First-principles data

Within PBE, Ba2CsAsBr2 in No. 187 is found to have a unit cell dimension a of 4.719 angstrom, a length of lattice vector c of 13.11 angstrom, a volumetric mass density of 4.218 g/cm3, an average nearest-neighbor distance of 3.441 angstrom, a minimum distance from As to its nearest neighbors of 3.282 angstrom and a longest As–X distance (X = first-shell neighbor) of 3.282 angstrom.
Within PBEsol, MnP2O7 in No. 176 (FM ordering) is found to have a unit cell dimension a of 4.811 angstrom, a length of lattice vector c of 12.29 angstrom, a volumetric mass density of 3.086 g/cm3 and an average nearest-neighbor distance of 1.567 angstrom.
Within rev-vdW-DF2, Mo2SeTe3 in No. 156 is found to have a unit cell dimension a of 3.479 angstrom, a length of lattice vector c of 13.89 angstrom, a volumetric mass density of 7.453 g/cm3, an average nearest-neighbor distance of 2.669 angstrom, a minimum distance from Te to its nearest neighbors of 2.718 angstrom and a longest Te–X distance (X = first-shell neighbor) of 2.730 angstrom.
MnAu4O4 in No. 121 ([001] axis strained uniaxially by +1.5%) was studied in PBE, where its unit cell dimension a equals 8.304 angstrom, its length of lattice vector c equals 4.282 angstrom, its volumetric mass density equals 10.20 g/cm3, its average nearest-neighbor distance equals 1.983 angstrom, its minimum distance from O to its nearest neighbors equals 1.669 angstrom and its longest O–X distance (X = first-shell neighbor) equals 1.669 angstrom.
TaBiTe4 in No. 31 (+0.8% biaxial strain parallel to (001)) was studied in PBE+D3(BJ), where its unit cell dimension a equals 3.885 angstrom, its b-axis length equals 7.525 angstrom, its length of lattice vector c equals 12.59 angstrom, its volumetric mass density equals 8.127 g/cm3, its average nearest-neighbor distance equals 2.824 angstrom and its minimum distance from Te to its nearest neighbors equals 2.697 angstrom.
ZnMgO2 in No. 156 was studied in PBEsol, where its unit cell dimension a equals 3.265 angstrom, its length of lattice vector c equals 20.55 angstrom, its volumetric mass density equals 4.260 g/cm3 and its average nearest-neighbor distance equals 1.973 angstrom.
Al2InAs2Sb in No. 44 was studied in r2SCAN, where its unit cell dimension a equals 4.211 angstrom, its b-axis length equals 4.240 angstrom, its length of lattice vector c equals 17.92 angstrom, its volumetric mass density equals 4.571 g/cm3, its average nearest-neighbor distance equals 2.544 angstrom and its minimum distance from In to its nearest neighbors equals 2.638 angstrom.
AlGa3P2As2 in No. 38 ([010] axis strained uniaxially by -1.2%) was studied in PBE, where its unit cell dimension a equals 3.977 angstrom, its b-axis length equals 7.854 angstrom, its length of lattice vector c equals 11.30 angstrom, its volumetric mass density equals 4.214 g/cm3, its average nearest-neighbor distance equals 2.411 angstrom and its minimum distance from Al to its nearest neighbors equals 2.397 angstrom.
Within r2SCAN, In2Ca in No. 194 is found to have a unit cell dimension a of 4.904 angstrom, a length of lattice vector c of 7.811 angstrom, a volumetric mass density of 5.507 g/cm3, an average nearest-neighbor distance of 3.035 angstrom, a minimum distance from Ca to its nearest neighbors of 3.235 angstrom and a longest Ca–X distance (X = first-shell neighbor) of 3.905 angstrom. Experimentally, In2Ca (P63/mmc) has a = 4.9, c = 7.75 Å (In2Ca type).
MoNbTiSi6 in No. 3 (+1.2% biaxial strain parallel to (001)) was studied in PBEsol, where its unit cell dimension a equals 4.748 angstrom, its b-axis length equals 6.571 angstrom, its length of lattice vector c equals 4.695 angstrom, its volumetric mass density equals 5.317 g/cm3, its average nearest-neighbor distance equals 2.555 angstrom and its minimum distance from Nb to its nearest neighbors equals 2.610 angstrom.
Within PBEsol, PtRu3 in No. 187 is found to have a unit cell dimension a of 2.707 angstrom, a length of lattice vector c of 17.32 angstrom, a volumetric mass density of 15.05 g/cm3, an average nearest-neighbor distance of 2.637 angstrom, a minimum distance from Pt to its nearest neighbors of 2.707 angstrom and a longest Pt–X distance (X = first-shell neighbor) of 2.750 angstrom.
Within PBEsol, AlYO3 in No. 167 (+0.75% biaxial strain parallel to (0001)) is found to have a unit cell dimension a of 5.296 angstrom, a length of lattice vector c of 12.55 angstrom, a volumetric mass density of 5.357 g/cm3, an average nearest-neighbor distance of 1.965 angstrom, a minimum distance from Al to its nearest neighbors of 1.897 angstrom and a longest Al–X distance (X = first-shell neighbor) of 1.897 angstrom. In the lab, AlYO3 (orthorhombic, Pnma) shows a density of 5.35 g/cm³ (single crystal, undoped).
Al2CuAg in No. 10 (+1.2% biaxial strain parallel to (001)) was studied in PBE, where its unit cell dimension a equals 4.686 angstrom, its b-axis length equals 2.934 angstrom, its length of lattice vector c equals 4.883 angstrom, its volumetric mass density equals 6.017 g/cm3, its average nearest-neighbor distance equals 2.673 angstrom and its minimum distance from Cu to its nearest neighbors equals 2.673 angstrom.
Within PBE, rock-salt CrN ([111] axis strained uniaxially by -3%) (remark: not the ground state) is found to have a unit cell dimension a of 4.132 angstrom, a volumetric mass density of 6.222 g/cm3, an average nearest-neighbor distance of 2.066 angstrom, a minimum distance from N to its nearest neighbors of 2.066 angstrom, a longest N–X distance (X = first-shell neighbor) of 2.066 angstrom and a mean lateral strain ε_lat of 0.765 %. Measurements on unstrained CrN (fcc, Fm-3m) find a = 4.15 Å and a density of 6.12 g/cm³.
Within PBEsol, ZrHf3S8 in No. 121 is found to have a unit cell dimension a of 6.135 angstrom, a length of lattice vector c of 12.66 angstrom, a volumetric mass density of 6.157 g/cm3 and an average nearest-neighbor distance of 2.490 angstrom.
Within PBE+D3(BJ), HfSSe in P3m1 (-1.2% biaxial strain in the (0001) plane) is found to have a unit cell dimension a of 3.616 angstrom, a length of lattice vector c of 5.939 angstrom, a volumetric mass density of 7.148 g/cm3, an average nearest-neighbor distance of 2.574 angstrom, a minimum distance from S to its nearest neighbors of 2.531 angstrom and a longest S–X distance (X = first-shell neighbor) of 2.531 angstrom.